clean W(110) surface, surface W atom (bonded to 10 W, and to N of the adsorbate; 0.1 Å above the adsorbate-free surface's top heavy atom) beside intact adsorbed NMe3, adsorbed at a surface density of 0.88 × 10¹⁴ per cm² by RPBE ΔSCF on r²SCAN+rVV10 geometries (remark: its lab check passed, but had no case like this) => core-level W 4f7/2 binding energy (from the Fermi level, calibrated to one measured line) 31.31 eV, core-level W 4f7/2 binding-energy shift (relative to the substrate's own line) -0.08 eV